First-principles data

optB88-vdW run on monoclinic Pb₈S₃Se₅ [No. 6] (remark: doubtful) finished: orientationally averaged effective hole mass (harmonic average) = 0.131 m0